First-principles data

RPBE predicts that hexagonal CuNi (P-6m2, no. 187) (remark: doubtful: it includes the strain energy of another functional's geometry) has an energy relative to the CuPt type structure of 13.35 meV/atom. GGA-PBEsol gives cubic CuTa (Pm-3m, no. 221) (starting from the P4/mmm structure) (remark: doubtful: it includes the strain energy of another functional's geometry) an energy relative to the CuPt type structure of -85.39 meV/atom.